Computed values

With hybrid DFT (HSE06), we obtain for a C atom occupying a N lattice site (site 3 of 3) in Nb2Mo3N5 (space group P-6m2) (site fraction 1/20) a density of states N(E) averaged over approximately EF ± 0.4 eV of 0.347 states/eV per atom. Calculations on CaLaInSn (space group F-43m) with AM05 yield a density of states N(E) averaged over approximately EF ± 0.4 eV of 0.699 states/eV per atom. With DFT (PBEsol), we obtain for a Cs atom occupying a Rb lattice site in Rb2NaHgF6 (space group I4/m) (site fraction 1/6) a density of states N(E) averaged over approximately EF ± 0.4 eV of 0.506 states/eV per atom. Calculations on a neutral Sb interstitial in Pt12AuSb3 (space group P4/mmm) (32-atom cell) with DFT (LDA) (remark: doubtful: the cell's symmetry or starting geometry may have kept it from a lower structure) yield a density of states N(E) averaged over approximately EF ± 0.4 eV of 0.659 states/eV per atom. Calculations on a Pd atom occupying a Ge lattice site in iron digermanide (space group I4/mcm) (site fraction 1/16) with DFT (LDA) yield a density of states N(E) averaged over approximately EF ± 0.4 eV of 0.630 states/eV per atom, an electron spin polarization in an energy window around EF of -24.98 %, a cell spin magnetic moment of 9.383 μ_B and a largest local magnetic moment (spin contribution) of 1.292 μ_B. Calculations on a Bi atom occupying a Sn lattice site in Au4In2SnSb (space group I4/mmm) (site fraction 1/4) with DFT (PBEsol) yield a density of states N(E) averaged over approximately EF ± 0.4 eV of 0.414 states/eV per atom. Calculations on IrPt11Ag4 (space group Ama2) (far configuration) with r²SCAN+SOC yield a density of states N(E) averaged over approximately EF ± 0.4 eV of 0.850 states/eV per atom. With r²SCAN+SOC, we obtain for a neutral Rh-on-P antisite (9-fold site) in TaRhP (space group P31m) (cell size N_atoms = 27) (remark: doubtful: the average over energy may be far from the value at the Fermi level itself, and can even change the other way) a density of states N(E) averaged over approximately EF ± 0.4 eV of 0.448 states/eV per atom. With DFT (r2SCAN), we obtain for a neutral Ga monovacancy (site 3 of 3) in Sc4PdGa3 (space group Pmm2) (cell size N_atoms = 32) a density of states N(E) averaged over approximately EF ± 0.4 eV of 0.740 states/eV per atom. With r²SCAN+SOC, we obtain for a neutral Se monovacancy in Ta2InSe2S2 (space group Cm) (cell size N_atoms = 35) a density of states N(E) averaged over approximately EF ± 0.4 eV of 0.402 states/eV per atom. Calculations on a Nb atom occupying a Zr lattice site in Zr2GaN (space group P6_3/mmc) (site fraction 1/16) with DFT (r2SCAN) yield a density of states N(E) averaged over approximately EF ± 0.4 eV of 0.364 states/eV per atom. With r²SCAN+SOC, we obtain for a Cu atom occupying a Zn lattice site in Ca3Ni2Zn2Sb4 (space group P-3m1) (site fraction 1/6) a density of states N(E) averaged over approximately EF ± 0.4 eV of 0.543 states/eV per atom.